| compound | case | method | remark | lg of the substrate-to-substrate uptake rate ratio, Ru(0001) divided by SiOCH, T = 250 °C | lg of the substrate-to-substrate uptake rate ratio, Ru(0001) divided by SiOCH, T = 350 °C |
|---|---|---|---|---|---|
| adsorbate-free Ru(0001) against model SiOCH (methylated a-SiO2, 2.8 Si-bound CH3 and 1.4 OH per square nanometre) | initial uptake of (2,4-dimethylpentadienyl)(ethylcyclopentadienyl)ruthenium after the inhibitor butanal (100 Pa; a layer with a one-molecule gap in each cell wherever it stays), precursor at 10 Pa | transition-state theory on optB88-vdW//r2SCAN+rVV10 (no better than guessing on published processes) | r2SCAN+rVV10 missed its lab check on sticking probabilities; first steps on ideal surfaces, not a film's selectivity; one patch of a glass that a learned potential made; the slab may have a lower form; this approach missed its lab check on selectivity; uptake on Ru(0001) may be too high; uptake on SiOCH may be too low | 5.9 | 4.6 |